Crystal; Symmetry; Method; Mean atomic volume [A^3/atom]
Mo2AlRh; P4/mmm; BEEF-vdW; 15.1
SnPb; Pmna; r2SCAN+rVV10; 37.9